We ran PBE on Ba3BS4Cl (I4/mcm) and found that its net magnetic moment μ is 0.00 Bohr magnetons per atom. We ran r²SCAN on FeCoAs (P4/nmm) and found that its net magnetic moment μ is 1.54 Bohr magnetons per atom. When Be$_{2}$TaC$_{2}$ (P$\bar{3}$m1) (non-spin-polarized) is calculated with r²SCAN, the V/N is 8.6 Å³ per atom. When PdMgEu (Pnma) is calculated with PBE, the ρ$_{calc}$ is 6.60 g/cm³, the energy relative to competing phases is -34 meV atom⁻¹, the cohesive energy (E$_{coh}$) is 3.00 eV per atom and the density of states at the Fermi level is 0.67 per eV per atom. When CsV2F6 (Fd-3m) is calculated with PBE, the ρ$_{calc}$ is 3.89 g/cm³, the energy relative to competing phases is -52 meV atom⁻¹, the cohesive energy (E$_{coh}$) is 4.89 eV per atom and the density of states at the Fermi level is 0.53 per eV per atom. When Rh$_{5}$FeSc$_{2}$B$_{2}$ (P4/mbm) is calculated with r²SCAN, the E$_{form}$ is -0.81 eV per atom. When Be$_{4}$Na$_{2}$SiP$_{2}$ (I4/mmm) is calculated with LAK, the E$_{form}$ is -0.26 eV per atom. We ran r2SCAN+rVV10 on TiBa$_{3}$S$_{5}$ (P6$_{3}$/mcm) and found that its ρ$_{calc}$ is 4.68 g/cm³, its energy relative to competing phases is 148 meV atom⁻¹, its cohesive energy (E$_{coh}$) is 5.07 eV per atom and its density of states at the Fermi level is 0.18 per eV per atom.